Calculated properties

α-Al2O3 (space group R-3c), Ga on Al's site, neutral, 1e20 defects/cm³
functional: HSE06 (partly with r2SCAN force constants) + T-matrix and Boltzmann transport
remark: the same calculation in r2SCAN missed its lab check
average phonon-defect scattering rate at 2 THz due to force-constant changes only: 0.014 ns⁻¹
average phonon-defect scattering rate at 3 THz due to force-constant changes only: 0.076 ns⁻¹
average phonon-defect scattering rate at 4 THz due to force-constant changes only: 0.28 ns⁻¹
average phonon-defect scattering rate at 6 THz due to force-constant changes only: 2.4 ns⁻¹
average phonon-defect scattering rate at 8 THz due to force-constant changes only: 11 ns⁻¹
average phonon-defect scattering rate at 12 THz due to force-constant changes only: 18 ns⁻¹

bixbyite In2O3 (space group Ia-3), O-site Cl (Cl_O), +1 charge state, 1 × 10²⁰ defects per cm³, excluding phonon scattering by free carriers
functional: PBEsol (partly with r2SCAN force constants) + T-matrix and Boltzmann transport
remark: the same calculation in r2SCAN missed its lab check on dopants that give free carriers; the defect's scattering is probably a little low
average phonon-defect scattering rate at 0.5 THz due to force-constant changes only: 0.020 ns⁻¹
average phonon-defect scattering rate at 1 THz due to force-constant changes only: 0.34 ns⁻¹
average phonon-defect scattering rate at 1.5 THz due to force-constant changes only: 2.2 ns⁻¹
average phonon-defect scattering rate at 2 THz due to force-constant changes only: 13 ns⁻¹
average phonon-defect scattering rate at 3 THz due to force-constant changes only: 46 ns⁻¹
average phonon-defect scattering rate at 4 THz due to force-constant changes only: 41 ns⁻¹

MgO (space group Fm-3m), Er on Mg's site, charge +1, no free-carrier scattering, 1e20 defects/cm³
functional: PBEsol (partly with r2SCAN force constants) + T-matrix and Boltzmann transport
remark: the same calculation in r2SCAN missed its lab check on dopants that give free carriers; the defect's scattering is probably a little low
average phonon-defect scattering rate at 2 THz due to force-constant changes only: 0.066 ns⁻¹
average phonon-defect scattering rate at 3 THz due to force-constant changes only: 0.48 ns⁻¹
average phonon-defect scattering rate at 4 THz due to force-constant changes only: 2.0 ns⁻¹
average phonon-defect scattering rate at 6 THz due to force-constant changes only: 13 ns⁻¹
average phonon-defect scattering rate at 8 THz due to force-constant changes only: 74 ns⁻¹
average phonon-defect scattering rate at 12 THz due to force-constant changes only: 180 ns⁻¹

InP, Li interstitial (Li_i), +1 charge state, 1 × 10²⁰ defects per cm³, excluding phonon scattering by free carriers
functional: HSE06 (partly with r2SCAN force constants) + T-matrix and Boltzmann transport
remark: the same calculation in r2SCAN missed its lab check on dopants that give free carriers; the defect's scattering is probably a little low
average phonon-defect scattering rate at 0.5 THz due to force-constant changes only: 0.0083 ns⁻¹
average phonon-defect scattering rate at 1 THz due to force-constant changes only: 0.24 ns⁻¹
average phonon-defect scattering rate at 1.5 THz due to force-constant changes only: 2.8 ns⁻¹
average phonon-defect scattering rate at 2 THz due to force-constant changes only: 23 ns⁻¹
average phonon-defect scattering rate at 3 THz due to force-constant changes only: 37 ns⁻¹